First-principles data

Q: What does LDA on r2SCAN+rVV10 geometries give for Ce on the Al site at the 180° domain boundary on the (10$\bar{1}$0) plane in wurtzite AlN (IDB*-type inversion domain wall (zigzag), defect in the +1 charge state, areal defect density 1/93 Å⁻²) (remark: not checked against measurements; uncorrected for its images' field, which can attract the wall)?
A: The binding energy to the wall (positive if they attract) is 0.112 eV and the size of its energy difference between the two domains is 0.000 eV.

Task: estimate the r2SCAN molecular dynamics result for one impact of a neutral 5 eV Cl atom on monolayer MoS$_{2}$ (incident along the normal, aimed at a point 0.1 Å from the highest Mo atom, on a line that passes 1.77 Å from S at the top and 1.80 Å from S at the top, slab at 0 K, depths below the host's highest atom, negative above it) (remark: one trajectory, not a mean).
Answer: kinetic energy of the slab (at 97.5 fs) 1.49 eV, kinetic energy of the slab (at 116.5 fs) 1.71 eV, kinetic energy of the slab (at 136 fs) 1.80 eV, kinetic energy of the slab (at 156.6 fs) 2.20 eV and kinetic energy of the slab (at 200.5 fs) 1.85 eV

Task: estimate the r2SCAN meta-GGA result for the Si–Zn complex ($\mathrm{Si_{Ga}}$–$\mathrm{Zn_{Ga}}$) in InGaZnO$_{4}$ (IGZO) (#10) (host with row-type Ga–Zn order, defect in charge state q = 0) (remark: such values missed their lab check, which had only other elements).
Answer: initial-state Ga 2p binding-energy shift from the perfect crystal (one atom 4.9 Å from the defect's centre) 0.27 eV

Q: What does r2SCAN meta-GGA give for an O atom (neighbours Ga at 1.91 Å (which has 4 O), Ga at 1.97 Å (5 O), In at 2.23 Å (5 O), In at 2.26 Å (5 O); 2.9 Å from the defect) at an O vacancy (charge +2; the missing O was bonded to 2 In and 1 Ga; nearest metals Ga at 1.8 Å, In at 2.5 Å, In at 2.6 Å, In at 2.9 Å and In at 3.4 Å) in amorphous In-Ga-O with In:Ga = 2:1 (remark: such values missed their lab check; a learned potential made the glass; includes a lasting rearrangement of the glass)?
A: The quadrupole coupling C_Q of ¹⁷O is -3.05 MHz and the field-gradient asymmetry η is 0.20.

Q: What does transition-state theory on rev-vdW-DF2//r2SCAN+rVV10 give for the reaction [C6H6N]* + MoO2Cl2 → Cl* + [C6H6N]MoO2Cl* at a full inhibitor layer of aniline (bound by aniline → C6H6N* + H*; 4.5 per nm²) on bare (001) face of TiSi$_{2}$ in the C54 structure (Strukturbericht notation) (1.57 nm² periodic slab, gas held at 10 Pa) (remark: not checked against measurements; from a constrained structure, not a true saddle; the slab has a lower form; the top may be a constrained point on the way into the layer; with estimated vibrations)?
A: The log10 of the net rate per site in s⁻¹, ignoring competing reactions (250 °C) is -10.0, the log10 of the net rate per site in s⁻¹, ignoring competing reactions (400 °C) is -7.9 and the log10 of the net rate per site in s⁻¹, ignoring competing reactions (550 °C) is -6.6.

Task: estimate the rev-vdW-DF2 result for a NH$_{2}$ adlayer on the Si-terminated IrSi(011) surface (axes b < a < c) (simulation cell of 1.57 nm² in the surface plane) (remark: not checked against measurements; the surface itself rearranges; at best metastable in rev-vdW-DF2).
Answer: mean formation energy per adsorbate (15.3 per nm², against NH3(g) and H2(g)) 0.25 eV

Task: estimate the HSE06 on r2SCAN+rVV10 geometries result for 6.25% Ge-substituted polar orthorhombic ZrO$_{2}$ (Pca21) with layer-by-layer dopant filling of adjacent cation planes normal to b (Zr$_{30}$Ge$_{2}$O$_{64}$ cell relaxed to zero stress, spatially uniform P reversal passing through the tetragonal configuration) (remark: not checked against measurements; the path passes a structure below both polar states).
Answer: switching barrier 1.7 meV per formula unit

Q: What does optB88-vdW//rev-vdW-DF2 give for the reaction CH3CH2NHCH3* → CH3CHNHCH3* + H* on Rh(111) (remark: the same calculation in rev-vdW-DF2 missed its lab check)?
A: The activation barrier from the adsorbed reactant is 0.74 eV and the energy of the transition state relative to the gas-phase reactant is -0.75 eV.

Q: What does r2SCAN+rVV10 give for the reaction O-H* + O-Hf(NMe2)3* → (O)2Hf(NMe2)2* + HNMe2 (later ligand exchange; following O-H* + Hf(NMe2)4 → O-Hf(NMe2)3* + HNMe2; the grafted Hf is bonded to one O and one OH of the surface) on OH-terminated amorphous Ta$_{2}$O$_{5}$ (4.7 OH/nm²) (1.27 nm² slab cell) (remark: not checked against measurements; one patch of a glass that a learned potential made)?
A: The desorption energy of the gaseous product is 1.82 eV.

Q: What does r2SCAN+rVV10 give for a Si-on-As substitution in alpha-arsenic telluride (Wyckoff position 4i, 6-fold coordinated by Te, average bond length 2.87 Å)?
A: The Bader charge of the Si atom (defect charge +1) is 0.74 e, the Bader charge of the Si atom (defect charge 0) is 0.63 e and the Bader charge of the Si atom (defect charge -1) is 0.54 e.

Q: What does RPBE + transition-state theory with r2SCAN vibrations give for the Co adatom on Si-terminated fluorite CoSi2(311) (unreconstructed, termination with the lowest surface energy) (remark: the same calculation in r2SCAN missed its lab check on pure metals' adatoms; its lowest form is Si vacancy plus Si adatom plus Co adatom; the vibrations may not be converged with the k-points; a lower path may exist; the vibrations' electronic state is unsure; this ideal face wouldn't be stable in equilibrium)?
A: The log10 of the defect's own diffusion coefficient in cm²/s at 300 °C (across [0-11]) is -19.5, the log10 of the surface mass-transport diffusivity δD in cm³/s at 100 °C (across [0-11], stoichiometric crystal) is -42.9, the log10 of the surface mass-transport diffusivity δD in cm³/s at 300 °C (across [0-11], stoichiometric crystal) is -31.4 and the log10 of the surface mass-transport diffusivity δD in cm³/s at 400 °C (across [0-11], stoichiometric crystal) is -28.2.

Task: estimate the B2GP-PLYP-D3(BJ)//ωB97X-D3(BJ) result for the gas-phase dissociative ionization e⁻ + ZrCl2Br → ZrClBr + Cl⁺ + 2 e⁻ (remark: not checked against measurements).
Answer: thermochemical threshold energy at 0 K 18.16 eV

Task: estimate the rev-vdW-DF2//r2SCAN+rVV10 result for methoxo(methyl)bis(methylcyclopentadienyl)hafnium adsorbed on bare Mo(110) slab (lateral cell area: 1.12 nm²) (remark: this method missed its lab check on desorption; crowded by its periodic images; the adsorbed molecule has a nearly broken bond).
Answer: molecular adsorption energy (negative if bound) -2.42 eV

Q: What does ωB97M-V//ωB97X-D3(BJ) give for gas-phase bond cleavage in MoF$_{3}$(NH$_{2}$)⁻ yielding MoF$_{2}$(NH$_{2}$) + F⁻ (remark: not checked against measurements)?
A: The dissociation energy at 0 K is 2.84 eV.

Q: What does HSE06 hybrid DFT give for O-deficient site (V_O) with added Cl close to the a-HfO$_{2}$/a-In$_{3}$GaZn$_{2}$O$_{8}$ interface (0.1 Å into the a-HfO$_{2}$ from interface 1) (remark: one site in one model; shallow levels aren't counted)?
A: The stable charge across the gap of amorphous In3GaZn2O8 is 1 e.

Q: What does HSE06 on r2SCAN geometries give for an O atom (bonded to 3 In at 2.04 to 2.08 Å) in amorphous In-Ga-O with In:Ga = 3:1 (defect-free, melt-quenched sample 2) (remark: such values missed their lab check; a learned potential made the glass)?
A: The quadrupole coupling C_Q of ¹⁷O is 5.33 MHz.

Task: estimate the r2SCAN (VASP) result for C on Ga's site at the antiphase boundary on (110) in GaSb (F-43m) (charge +1, relative to its site in the bulk) (remark: not checked against measurements; the reference site may not be converged).
Answer: site energy (1.0 Å from the fault's middle, beside 1 Ga and 3 Sb) -0.575 eV, site energy (3.3 Å from the fault's middle, beside 4 Sb) -0.026 eV and site energy (5.4 Å from the fault's middle, beside 4 Sb) -0.033 eV

Q: What does HSE06 band edges on the r2SCAN+rVV10 line-up give for a shorted capacitor of tetragonal (P4mm) PbTiO3 (001) between Rh-ended RhAl(001) electrodes (17 cation planes thick, ending in PbO, CsCl-type RhAl strained to fit the film, abrupt single-domain model) (remark: this method missed its lab check; the electrode is strained by up to 7.8%)?
A: The electron barrier (interface that the polarization points away from) is 1.35 eV, the electron barrier (interface that the polarization points toward) is 1.10 eV, the hole barrier (interface that the polarization points away from) is 1.58 eV and the hole barrier (interface that the polarization points toward) is 1.84 eV.

Task: estimate the RPBE//rev-vdW-DF2 result for Ti(CH$_{3}$C(CH$_{2}$)CH$_{3}$)Cl$_{3}$* dissociation to TiCl$_{3}$* and CH$_{3}$C(CH$_{2}$)CH$_{3}$* on Al-terminated Al$_{3}$Ti(110) (remark: the barrier may be far too high, as the path may not begin at the reactant's lowest pose).
Answer: activation barrier from the adsorbed reactant 0.28 eV

Q: What does r2SCAN ΔSCF on HSE06 geometries give for an O atom (bonded to 2 Si at 1.71 to 1.77 Å and 1 Hf at 2.13 Å; 1.5 Å from the defect's centre; 0.7 Å into the amorphous SiO2 from the interface) at an O vacancy (charge +2; 0.3 Å into the amorphous HfO2 from the interface) in a stack of amorphous HfO$_{2}$ on an amorphous SiO$_{2}$ substrate (remark: atoms' shifts narrowly missed their lab check; one small model of the interface; includes a wider rearrangement of the stack; atoms move off their sites; includes this model's interface dipole)?
A: The core-level O 1s binding-energy shift (relative to the mean line inside the amorphous HfO2 without the defect) is 3.71 eV.

Task: estimate the HSE06 (partly with r2SCAN force constants) + T-matrix and Boltzmann transport result for a Cl-on-As substitution in cubic boron arsenide (neutral defect with 2 unpaired electrons, concentration 1 × 10²⁰ cm⁻³) (remark: the same calculation in r2SCAN missed its lab check; leaves out scattering by the defect's spin or reorientation; from a small supercell, whose images affect the defect strongly).
Answer: reduction of the lattice thermal conductivity at 300 K 92 % and added thermal resistivity at 300 K 6.6 m K/kW

Task: estimate the GGA-PBEsol result for cubic zinc-blende GaN with 8.33% of the cations substituted by Sr and 8.33% by Ti (zero pressure, one Ga$_{40}$Sr$_{4}$Ti$_{4}$N$_{48}$ SQS) (remark: not checked against measurements).
Answer: lattice constant a 4.585 Å

Task: estimate the r2SCAN meta-GGA result for the fcc Cu(111) / 3 Si atoms per nm² / fcc Cu(111) junction (listed from the bottom up, close-packed rows parallel, the two leads twinned) (remark: an idealized interface).
Answer: net Bader charge per area of the Si 0.2 e/nm²

Task: estimate the GGA-PBEsol result for 4-atom Ta cluster on the Ir(111) surface (minimum-energy configuration found, non-reacted with the surface) (remark: the same calculation in r2SCAN+rVV10 missed its lab check; rests on an intact structure that is metastable against reacting with the surface).
Answer: binding energy per atom against isolated adatoms (positive if bound) -0.35 eV, energy to detach one atom as an isolated adatom -0.34 eV, energy per atom relative to the bulk metal 0.47 eV, binding energy per atom against free atoms (positive if bound) 8.46 eV and energy to split into adsorbed clusters of 2 and 2 atoms -0.34 eV